DFT results

compound & symmetry & case & functional & calculated band gap [eV] \\
\hline
InMnVF6 & P312 & -3.6% uniaxial strain along [11-20] & DFT-HSE06 & 3.10 \\